{"compound": "amorphous InGaZnO4 (a-InGaZnO4)", "system": "O atom (neighbours Ga at 1.82 Å (which has 4 O), Zn at 1.92 Å (4 O), Zn at 2.01 Å (4 O); 3.04 Å from the defect) at an O vacancy holding two H (charge 0; as two H on metals; the missing O was bonded to 1 Ga and 3 Zn; nearest metals Zn at 1.7 Å, Zn at 1.9 Å, Zn at 2.5 Å, Ga at 3.1 Å and In at 3.4 Å)", "method": "DFT (r2SCAN)", "remark": "not checked against measurements; a learned potential made the glass; with the core hole its sign may differ", "initial-state O 1s binding-energy shift (relative to its element's mean in the defect-free film) [eV]": -0.46, "initial-state O 1s binding-energy shift (relative to the same atom without the defect) [eV]": -0.63}
{"compound": "a-In–Ga–Zn–O with cation ratio In:Ga:Zn = 2:1:1", "system": "O atom (bonded to 1 In, 1 Ga and 1 Zn; 3.01 Å from the defect) at an O vacancy holding one H (charge -1; as H on metal; the missing O was bonded to 1 In, 1 Ga and 1 Zn; nearest metals Zn at 1.9 Å, In at 2.2 Å, Ga at 2.4 Å, Ga at 3.0 Å and Ga at 3.4 Å)", "method": "DFT (r2SCAN)", "remark": "not checked against measurements; a learned potential made the glass; metals trap two of the electrons, and in HSE06 such forms are almost never as stable as charge +1; includes a lasting rearrangement of the glass; without the cell's charged background, about 0.2 eV higher per unit of positive charge; with the core hole its sign may differ", "initial-state O 1s binding-energy shift (relative to its element's mean in the defect-free film) [eV]": -0.26, "initial-state O 1s binding-energy shift (relative to the same atom without the defect) [eV]": -0.05}
{"compound": "a-In–Ga–Zn–O with cation ratio In:Ga:Zn = 1:2:1", "system": "O atom (bonded to 1 In, 2 Ga and 1 Zn; 3.96 Å from the defect) at an O vacancy holding one H (charge +1; as H on metal; the missing O was bonded to 1 In and 2 Ga; nearest metals Ga at 1.9 Å, In at 2.0 Å, Ga at 2.9 Å, In at 3.1 Å and Zn at 3.3 Å)", "method": "DFT (r2SCAN)", "remark": "not checked against measurements; a learned potential made the glass; includes a lasting rearrangement of the glass; without the cell's charged background, about 0.2 eV higher per unit of positive charge; with the core hole its sign may differ", "initial-state O 1s binding-energy shift (relative to its element's mean in the defect-free film) [eV]": 0.01, "initial-state O 1s binding-energy shift (relative to the same atom without the defect) [eV]": 0.10}